Simulation summary

SevenNet-l3i5+D3(BJ) (machine-learned potential) predicts that Ba2OsO6 (space group P-3m1) has a V/N of 14.6 Å^3/atom.